{"compound": "SnPdLaGe(1 3 1) surface", "space_group": "Cmcm", "system": "terminated by Pd over LaSn", "method": "DFT-r2SCAN", "surface energy σ [J/m²]": 0.88}
{"compound": "LaSi₃N₅(1 0 0) surface", "space_group": "P2₁2₁2₁", "system": "terminated by La (out of La₂Si₆) over N (out of 3 N), N, 2 N (out of 3 N), N, LaSi₆ (out of La₂Si₆) and N", "method": "DFT-r2SCAN", "surface energy σ [J/m²]": 2.13}
{"compound": "MgHg3Se4", "space_group": "I-42m", "system": "(001) surface, ending in half a plane of Hg over 2 Se", "method": "r²SCAN+rVV10", "surface energy σ [J/m²]": 0.27}
{"compound": "Pd₆Mg₅Si(0 1 0) surface", "space_group": "Cmmm", "system": "terminated by 2 Mg over 2 Pd", "method": "DFT-r2SCAN", "surface energy σ [J/m²]": 1.11}